Simulation summary

formula & symmetry & theory & remark & result & observed \\
\hline
GdAlSi & P-6m2, #187 & r2SCAN & - & V/N 20 A^3/atom & - \\
Al$_{3}$V(OH)$_{12}$ & P1, #1 & r2SCAN+rVV10 & - & calculated bandgap energy 1.2 eV & - \\
CoVO$_{4}$ & I-4, #82 & r2SCAN+U & - & calculated minimum direct band gap 1.58 eV & - \\
Ba3WO6 & R-3 & HSE06 & - & ΔH$_{f}$ -2.7 eV atom⁻¹ & - \\
Ta$_{6}$OsC$_{3}$ & P6$_{3}$/mmc, #194 & PBE & - & net magnetization 0.0 μ_B/atom & - \\
chalcopyrite AgGaS$_{2}$ & I-42d, #122 & G0W0 with the Wannier-Mott model (from r2SCAN) & with the Wannier-Mott model standing in for that equation & calculated G0W0+BSE optical gap 2.34 eV & band gap = 2.7 eV (300 K, thermal gap) \\
Cs$_{2}$NiAuO$_{4}$ & Amm2, #38 & r2SCAN+U & - & mass density 5.19 g/cm3; ΔE vs. competing phases 6 meV per atom & - \\
Y2MgSe4 & Fd-3m & r2SCAN+rVV10 & the crystal is unstable & reaction energy for release of solid selenium 2.19 eV per Se atom & - \\
Li2ZrTiO4 & I-4m2 & r2SCAN & - & ΔH$_{f}$ -2.9 eV atom⁻¹ & - \\
Cs$_{2}$As$_{3}$ & R-3c, #167 & r2SCAN+rVV10 & - & mass density 4.30 g/cm3; ΔE vs. competing phases 17 meV per atom; E$_{coh}$ 2.72 eV atom⁻¹ & - \\
LiMnCrF$_{6}$ & P4$_{2}$nm, #102 & r2SCAN & - & ΔH$_{f}$ -3.1 eV atom⁻¹ & - \\
AlSeBr & P2$_{1}$/c, #14 & r2SCAN+D4 & - & calculated bandgap energy 4.2 eV & - \\
Ba2SnSb2S6 & P-3 & r2SCAN & - & mass density 4.15 g/cm3; ΔE vs. competing phases 73 meV per atom; E$_{coh}$ 3.85 eV atom⁻¹ & - \\
B2 ScIr & - & PBE & - & net magnetization 0.0 μ_B/atom & - \\
Cs$_{2}$CoAuF$_{6}$ & I4/mmm, #139 & r2SCAN+U & the magnetic order is undecided & maximum magnetic moment on an individual atom 2.51 Bohr magnetons; J$_{s}$ 0.00 T; energy gain of the FM state over the most stable alternative spin configuration -0.4 meV per magnetic atom & - \\
BaIrP & P2$_{1}$3, #198 & r2SCAN & - & shear modulus G 36 GPa; Young's modulus (Y) 97 GPa & - \\
LiMn$_{2}$HF$_{4}$ & I4$_{1}$/amd, #141 & r2SCAN+U & - & net magnetization 0.0 μ_B/atom & - \\
Li$_{2}$CuO$_{2}$ & C2/m, #12 & PBEsol & - & W (frontier d-orbital bandwidth) 1.13 eV; largest hopping integral in the frontier d bands 0.118 eV; spread of the on-site energies of the frontier d orbitals 0.00 eV & - \\
NiAs-type MgTe & P63/mmc & r2SCAN+rVV10 & - & mass density 4.85 g/cm3; E$_{coh}$ 3.17 eV atom⁻¹ & MgTe (phase not stated): cohesive energy = 2.86 eV per atom (heats of formation); MgTe (wurtzite, P63mc): density = 3.86 g/cm³ (calculated density) \\
Cs$_{2}$PbTa$_{2}$O$_{7}$ & R-3m, #166 & HSE06 & - & calculated minimum direct band gap 5.12 eV & - \\
RbLuF4 & P-6 & r2SCAN & - & V/N 14 A^3/atom & - \\
Fe$_{2}$TiS$_{4}$ & I-42m, #121 & r2SCAN & - & mass density 2.95 g/cm3; ΔE vs. competing phases 116 meV per atom; E$_{coh}$ 4.53 eV atom⁻¹ & - \\
LiHo(CN$_{2}$)$_{2}$ & Pbcn, #60 & r2SCAN+rVV10 & 4f levels left out & calculated minimum direct band gap 3.95 eV & - \\
TcAlSi & Fdd2, #43 & r2SCAN & - & ΔH$_{f}$ -0.6 eV atom⁻¹ & - \\